Computed values

Compound & Symmetry & Case & Method & Remark & Result \\
\hline
rhombohedral Co$_4$Ga$_3$Ge & No. 146 & Si at the Ge position, 1-in-4 replacement & r2SCAN & - & density of states within about 0.4 eV of the Fermi level 0.569 states/eV per atom; spin polarisation near the Fermi level -48.03 %; largest spin moment on one atom 1.176 μB \\
orthorhombic Ta$_3$NbW$_4$ & No. 47 & Ti at the Nb position, 1-in-4 replacement & HSE06 & - & density of states within about 0.4 eV of the Fermi level 0.683 states/eV per atom \\
monoclinic UB$_2$O$_6$ (uranyl metaborate) & No. 5 & two-dimensional structure, number of layers: 1 & HSE06+D3(BJ) & - & computed band gap 4.96 eV \\
trigonal Mo$_4$S$_7$Te & No. 156 & Fe at the Mo position (site 4 of 4), 1-in-12 replacement & rVV10 & doubtful & substitution energy 1.74 eV \\
monoclinic Hf$_2$Ti$_2$SnS$_{10}$ & No. 12 & two-dimensional structure, layer count 2 & r2SCAN+D3(BJ) & - & electron affinity 5.72 eV \\
TaSe3 & P21/m & Cu substituting for Ta (site 2 of 2), 1 in 8 & r2SCAN+rVV10 & - & lattice constant a 9.915 Å; lattice constant b 3.513 Å; lattice constant c 10.61 Å; mean distance from the doped site to its 8 nearest neighbours 2.944 Å; change in volume per atom 1.301 % \\
rhombohedral In$_3$Ga$_2$As$_2$Sb$_3$ & No. 160 & - & HSE06 & - & computed gap between filled and empty levels 0.084 eV \\
trigonal Ga$_2$BP$_3$ & No. 156 & neutral missing B atom (site 1 of 2), supercell of 48 atoms & MS1 & doubtful: the moment doesn't fit the electron count, so bands are partly filled on this k-mesh & computed widest gap near the Fermi level 0.491 eV; computed gap between filled and empty levels 0.000 eV \\